Calculated properties

## the gas-phase dissociative electron attachment e⁻ + n-Si4H10 → SiH3SiHSiH2SiH3⁻ + H, parent molecule: tetrasilane
PBE0-D3(BJ)//ωB97X-D3(BJ) results
remark: not checked against measurements
Eth (thermochemical, 0 K): 1.25 eV

## a-HfO2 slab with 6.7 surface OH per nm², reaction O-H* + Hf(MeCp)2Me2 → O-Hf(MeCp)Me2* + MeCpH (Hf(MeCp)2Me2 = dimethylbis(methylcyclopentadienyl)hafnium) at a full inhibitor layer of acetic acid (bound by AcOH + OH* → C2H3O2* + H2O; 6.7 per nm²), less one molecule per cell,, 1.19 nm² slab cell, gas phase at 10 Pa
transition-state theory on optB88-vdW//r²SCAN+rVV10 results
remark: not checked against measurements; a higher saddle may lie on the way; a surface atom is drawn up, over an unknown barrier; from a constrained structure, not a true saddle; one patch of a glass that a learned potential made; the true top may be higher; with estimated vibrations
log10(net TOF / s⁻¹) at 150 °C, without competing reactions: -18.1
log10(net TOF / s⁻¹) at 250 °C, without competing reactions: -15.2
log10(net TOF / s⁻¹) at 350 °C, without competing reactions: -13.2

## Ga_Rh substitutional defect 0.8 Å beneath the Si-terminated MnP-type RhSi(011) surface, axis convention b < a < c
r²SCAN+rVV10 on rescaled rev-vdW-DF2 geometries results
remark: the same calculation in rev-vdW-DF2 missed its lab check on pure metals
reaction energy of Ga-for-Rh substitution by GaH3 gas, with 3/2 H2(g) and solid Rh as by-products: 0.03 eV

## clean Si(001)-(2×1) surface, band of the scissor of SiH2 bonded to two Si (mixed with the scissor of SiH2 bonded to Si; one mode per cell) at the reacting site after the step Si2H6(g) → Si2H5* + H* (at the two atoms of one dimer (bare Si and bare Si)), cell covering 2.4 square nanometres
rev-vdW-DF2 results
remark: the product may have lower forms
ω_harm: 881 cm^-1

## reaction HI* + O* → OH* + I* on Ru/Si-terminated CsCl-type RuSi(110)
harmonic transition-state theory on r²SCAN+rVV10//rev-vdW-DF2 results
remark: the same calculation in rev-vdW-DF2 missed its lab check on barriers; no saddle was found on the path
log₁₀(k1/s⁻¹), forward step, per site with θ = 1 for each adsorbed reactant, T = 200 °C: 12.8
log₁₀(k1/s⁻¹), forward step, per site with θ = 1 for each adsorbed reactant, T = 300 °C: 13.0
log₁₀(k1/s⁻¹), forward step, per site with θ = 1 for each adsorbed reactant, T = 400 °C: 13.1
log10 of the backward rate constant in site⁻¹ s⁻¹ at 300 °C and unit coverages: 3.6

## gas-phase dissociation MoCl4(NCMe)2 → MoCl3(NCMe)2 + Cl, NCMe: acetonitrile
ωB97M-V//ωB97X-D3(BJ) results
remark: not checked against measurements
D_0: 2.78 eV

## gas-phase dissociation Ru(MeCp)(NH2) → Ru(MeCp) + NH2
B2GP-PLYP-D3(BJ)//ωB97X-D3(BJ) results
remark: not checked against measurements
D_0: 4.06 eV

## gas-phase reaction ZrCp(OEt)3 → ZrCp(OEt)2 + OEt
ωB97M(2)//PBE0-D3(BJ) results
remark: not checked against measurements
BDE_298: 447.1 kJ/mol

## amorphous InGaZnO4 (a-InGaZnO4), H atom (neighbours Ga at 1.58 Å (which has 3 O), In at 2.43 Å (4 O); nearest O at 2.61 and 2.83 Å) at an O vacancy holding one H (charge +1; as H on metal; the missing O was bonded to 1 In, 1 Ga and 1 Zn; nearest metals Ga at 1.8 Å, Zn at 2.1 Å, In at 2.4 Å, Zn at 3.0 Å and Ga at 3.5 Å)
DFT-r2SCAN results
remark: such values missed their lab check, which had only other elements; a learned potential made the glass; includes a lasting rearrangement of the glass
NQCC C_Q for ²H: 0.069 MHz
EFG asymmetry parameter η: 0.10

## amorphous Al2O3 with 7.2 OH per nm², trimethylgallium adsorbed on a full inhibitor layer of aniline (bound by aniline + OH* → C6H6N* + H2O; 4.5 per nm²), 1.11 nm² cell
ωB97M-V//r²SCAN+rVV10 results
remark: not checked against measurements; one patch of a glass that a learned potential made; the slab has a lower form
non-dissociative adsorption energy (negative if bound): -0.46 eV

## the reaction CHCO* → CHC* + O* on Rh(111) precovered with 6.0 CH3C per nm², 1.01 nm² cell
optB88-vdW//rev-vdW-DF2 results
remark: the same calculation in rev-vdW-DF2 missed its lab check on clean surfaces' barriers
forward activation barrier from the adsorbed reactant: 2.46 eV
reverse activation barrier from the separately adsorbed products: 1.46 eV
ΔΔE_TS (covered − clean, each vs. gas phase): 0.57 eV

## 2H-phase WSe2 (P63/mmc) with 1.56% P-for-Se substitution (dopant concentration 5.0×10²⁰ cm⁻³), bulk layered compound, periodic impurities in the neutral charge state, lattice vectors from r2SCAN+rVV10 before doping, SOC off
r²SCAN on r²SCAN+rVV10 geometries results
remark: the same calculation in HSE06 missed its lab check
c-axis optical mass m*_opt (undoped host, rigid bands, same hole concentration): 1.22 m₀
hole optical effective mass perpendicular to c from the rigid bands of the pristine host at equal carrier density: 0.778 m₀